Simulation summary

SrCaTa$_{2}$Nb$_{2}$O$_{12}$ in P$\bar{3}$, #147 by G₀W₀@r2SCAN, before the exciton -> computed fundamental gap from G0W0 without electron–hole interaction 6.24 eV
K$_{2}$U$_{3}$O$_{9}$ in P$\bar{3}$m1, #164 by r2SCAN meta-GGA -> density ρ 6.75 g/cm³, energy above the lowest-energy combination of other phases 39 meV per atom, cohesive energy 6.32 eV/atom, density of states at the Fermi level 0.94 per eV per atom
Pd$_{3}$SnO$_{8}$ in P2/m, #10 by r2SCAN meta-GGA -> B$_{0}$ 115 GPa
ScRh2In in Fm-3m, spin-orbit: if heavy by r2SCAN meta-GGA -> r2SCAN resistivity of a square wire of width 8 nm at 300 K, including any spin-orbit correction 59.8 uOhm cm
O3-NaTiO$_{2}$ by r2SCAN meta-GGA -> width of the transparency window above the lowest plasmon 3.05 eV, chroma C* 36, L* 32, a* value 36, b* value -3, minimum plasma energy over polarizations 0.03 eV
RbCu$_{3}$O$_{2}$ in C2/m, #12 by HSE06 hybrid DFT -> computed smallest direct gap 2.43 eV, density ρ 4.14 g/cm³, energy above the lowest-energy combination of other phases 8 meV per atom
Cs2MgZn2Te4 in Ibam by r2SCAN meta-GGA -> atomic volume 36.4 Å3/atom
NbVO$_{4}$ in I4$_{1}$md, #109 by r2SCAN+U+rVV10 -> site magnetic moment (max.) 1.51 μB, saturation magnetisation μ_0M_s 0.35 T, ferromagnetic stabilization energy relative to the lowest competing magnetic order 6 meV per magnetic atom